[r2SCAN+rVV10] SiO₂ (amorphous, dried, strained and exposed Si, free OH: 1.4/nm²), C atom (in C2H5; bonded to 3 H and C) of reacted GaEt3 (split into C4H10Ga (on O) and C2H5 (on Si)), areal coverage of 0.69 per square nanometer (remark: one small patch, and a learned potential made the glass; the surface is metastable, as it has a lower form; other products may be lower): d_C-H = 1.09 angstrom, C–C bond length = 1.53 angstrom, z − z(top heavy atom of the adsorbate-free surface) = 1.1 angstrom
[r2SCAN+rVV10] bare Si(100) p(2×2) surface with tilted dimers, C atom (in C3H9Si; bonded to 3 H and Si; one of 3 alike) of reacted SiMe3(NHSiMe3) (split into C3H9Si (on Si) and C3H10NSi (on Si)), areal coverage of 0.85 per square nanometer (remark: other products may be lower): d_C-H = 1.09 angstrom, d_C-Si = 1.88 angstrom, z − z(top heavy atom of the adsorbate-free surface) = 3.0 angstrom
[r2SCAN+rVV10] Ru(0001)-(2×2) with 0.25 ML of O in hcp sites, C atom (bonded to H, 2 C and Ru; C-C 1.41 Å, C-Ru 2.25 Å; one of 6 alike) of intact adsorbed (benzene)(1,3-cyclohexadiene)ruthenium, areal coverage of 0.99 per square nanometer: d_C-H = 1.08 angstrom, z − z(top heavy atom of the adsorbate-free surface) = 3.9 angstrom
[r2SCAN+rVV10] pristine Mo(110), C atom (bonded to H and 2 C, and to Mo of the surface; C-C 1.43 to 1.45 Å, C-surface Mo 2.53 Å) of intact adsorbed pyridine, areal coverage of 0.89 per square nanometer: d_C-H = 1.09 angstrom, z − z(top heavy atom of the adsorbate-free surface) = 2.2 angstrom
[r2SCAN+rVV10] gaseous butylamine (BuNH2), C atom (bonded to 2 H, N and C), molecule in vacuo: d_C-H = 1.09 angstrom, d_C-N = 1.46 angstrom, C–C bond length = 1.53 angstrom
[r2SCAN+rVV10] bare α-Al2O3(0001), C atom (in C4H10Ga; bonded to 2 H, C and Ga) of reacted GaEt3 (split into C4H10Ga (on Al and O) and C2H5 (on Al)), coverage 0.73 per nm² (remark: other products may be lower): d_C-H = 1.09 angstrom, C–C bond length = 1.53 angstrom, d_C-Ga = 1.97 angstrom, z − z(top heavy atom of the adsorbate-free surface) = 2.8 angstrom
[r2SCAN+rVV10] adsorbate-free (111) surface of CoSi₂ with Si/Co/Si as its top three atomic layers, C atom (in C4H10AlO; bonded to 3 H and C; one of 2 alike) of reacted AlMe2(OiPr) (split into C4H10AlO (on Co and Si) and CH3 (on Si)), areal coverage of 0.91 per square nanometer (remark: other products may be lower): d_C-H = 1.09 angstrom, C–C bond length = 1.51 angstrom, z − z(top heavy atom of the adsorbate-free surface) = 3.6 angstrom
[r2SCAN+rVV10] bare C54-TiSi2(001), C atom (bonded to H and 2 C, and to Ti of the surface; one of 4 alike) of intact adsorbed CoCp2, coverage 0.64 per nm² (remark: the thin slab distorts; the surface is metastable, as it has a lower form; partly dissociated, with a bond stretched by over 18%): d_C-H = 1.08 angstrom, smallest bonded C–C distance = 1.41 angstrom, longest C–C bond length = 1.43 angstrom, distance from adsorbate C to the bonded surface Ti atom = 2.39 angstrom, z − z(top heavy atom of the adsorbate-free surface) = 2.7 angstrom
[r2SCAN+rVV10] H-terminated Si₀.₅Ge₀.₅(100)-(2×1) (one H per dimer atom), C atom (in C12H15Ru; bonded to H, 2 C and Ru; one of 7 alike) of reacted (benzene)(1,3-cyclohexadiene)ruthenium (turned into C12H15Ru (with H from the slab, on Si)), areal coverage of 0.82 per square nanometer (remark: one random arrangement of the alloy; other products may be lower): d_C-H = 1.08 angstrom, C–C bond length = 1.43 angstrom, d_C-Ru = 2.12 angstrom, z − z(top heavy atom of the adsorbate-free surface) = 1.2 angstrom
[r2SCAN+rVV10] hydroxylated (1̄11) surface of monoclinic HfO₂ with 2.3 terminal and 2.3 bridging OH groups per nm², C atom (in C9H17HfN2O3; bonded to H, 2 C and Hf; C-C 1.38 to 1.42 Å, C-Hf 2.52 Å) of the adsorbed product of the step O-Hf(C5H5)(NMe2)2* + O3 → O-Hf(NMe2)2(C5H5O3)* (earlier: HfCp(NMe2)3 binds at O-H and loses NMe2 as HNMe2), areal coverage of 0.76 per square nanometer (remark: the product may have lower forms): d_C-H = 1.09 angstrom, z − z(top heavy atom of the adsorbate-free surface) = 3.2 angstrom
[r2SCAN+rVV10] β-Si₃N₄ (0001) with surface densities of 6.0 nm⁻² for NH₂ and 6.0 nm⁻² for NH, C atom (bonded to 3 H and C; one of 8 alike) of intact adsorbed Hf(OiPr)4, areal coverage of 0.67 per square nanometer: d_C-H = 1.09 angstrom, C–C bond length = 1.52 angstrom, z − z(top heavy atom of the adsorbate-free surface) = 6.0 angstrom
[r2SCAN+rVV10] hydroxylated (1̄11) surface of monoclinic ZrO₂ with 4.5 bridging OH groups per nm², C atom (in C4H9S; bonded to 3 H and C) of reacted BuSH (split into C4H9S (on Zr) and H (on O)), areal coverage of 0.75 per square nanometer (remark: other products may be lower): d_C-H = 1.09 angstrom, C–C bond length = 1.52 angstrom, z − z(top heavy atom of the adsorbate-free surface) = 2.3 angstrom